formula  symmetry  system  method  result
Zr₅C₃N₂(10-110) surface  R-3m  -  the study of adsorption in BEEF-vdW (on RPBE's structures)  spread of the adsorption energy of H over BEEF-vdW's ensemble 0.09 eV; spread of the adsorption energy of N over BEEF-vdW's ensemble 0.14 eV; spread of the adsorption energy of H less that of N over BEEF-vdW's ensemble 0.11 eV
Ti₃InGa₂(001) surface  Pmma  slab: large  the study of adsorption in BEEF-vdW (on RPBE's structures)  spread of the adsorption energy of H over BEEF-vdW's ensemble 0.13 eV; spread of the adsorption energy of N over BEEF-vdW's ensemble 0.38 eV; spread of the adsorption energy of H less that of N over BEEF-vdW's ensemble 0.27 eV
Ti₂CS₂(0001) surface  P-3m1  slab: large  the study of adsorption in BEEF-vdW (on RPBE's structures)  spread of the adsorption energy of H over BEEF-vdW's ensemble 0.11 eV
Ir₃PtSn₄(10-11) surface  R3  -  the study of adsorption in BEEF-vdW (on RPBE's structures)  spread of the adsorption energy of H over BEEF-vdW's ensemble 0.20 eV; spread of the adsorption energy of S over BEEF-vdW's ensemble 0.21 eV; spread of the adsorption energy of H less that of S over BEEF-vdW's ensemble 0.22 eV
Hf₂HTe(001) surface  P4/nmm  slab: large  the study of adsorption in BEEF-vdW (on RPBE's structures)  spread of the adsorption energy of H over BEEF-vdW's ensemble 0.16 eV; spread of the adsorption energy of S over BEEF-vdW's ensemble 0.13 eV; spread of the adsorption energy of H less that of S over BEEF-vdW's ensemble 0.16 eV
Zr3TiC4  R-3m  (01-18) surface, slab: large  the study of adsorption in BEEF-vdW (on RPBE's structures)  spread of the adsorption energy of H over BEEF-vdW's ensemble 0.14 eV; spread of the adsorption energy of N over BEEF-vdW's ensemble 0.23 eV; spread of the adsorption energy of H less that of N over BEEF-vdW's ensemble 0.15 eV
Fe₂Ge(0001) surface  P-3m1  slab: large  the study of adsorption in BEEF-vdW (on RPBE's structures)  spread of the adsorption energy of H over BEEF-vdW's ensemble 0.08 eV; spread of the adsorption energy of Cl over BEEF-vdW's ensemble 0.14 eV; spread of the adsorption energy of H less that of Cl over BEEF-vdW's ensemble 0.13 eV
Ir₃CuSn₄(010) surface  Pmn2₁  slab: large  the study of adsorption in BEEF-vdW (on RPBE's structures)  spread of the adsorption energy of H over BEEF-vdW's ensemble 0.09 eV; spread of the adsorption energy of S over BEEF-vdW's ensemble 0.18 eV; spread of the adsorption energy of H less that of S over BEEF-vdW's ensemble 0.17 eV